Computed values

Within ωB97X-D3(BJ), gaseous Rh(Me-amd)(CO)⁺ (doublet, cation of: carbonyl(N,N'-dimethylacetamidinato)rhodium) is found to have a smallest rhodium–nitrogen internuclear separation (central atom to ligand) of 1.876 Å, a largest Rh–N separation between centre and ligand of 2.058 Å, a centre-to-ligand Rh–C distance of 1.933 Å, a minimum C-Rh-N angle of 101 °, a widest angle at rhodium between Rh–C and Rh–N bonds of 167 ° and an angle N-Rh-N of 66 °.